DFT-r2SCAN gives a Zn atom (bonded to 4 O; 3.69 Å from the defect) at an O vacancy holding one H (charge -1; as H on metal; the missing O was bonded to 1 In and 3 Zn; nearest metals In at 1.6 Å, Zn at 2.0 Å, Zn at 2.0 Å, Zn at 2.2 Å and Zn at 3.1 Å) in amorphous mixed oxide of indium, gallium and zinc in the atomic proportions 2:1:3 (remark: not checked against measurements; a learned potential made the glass; it may ionize in a larger cell; metals trap two of the electrons, and in HSE06 such forms are almost never as stable as charge +1; without the cell's charged background, about 0.2 eV higher per unit of positive charge; with the core hole its sign may differ) an initial-state contribution to the Zn 1s binding energy shift from the average over Zn atoms in the defect-free film of 0.08 eV and a ΔE$_B$(Zn 1s, initial state) with respect to the same site in the defect-free cell of -0.05 eV.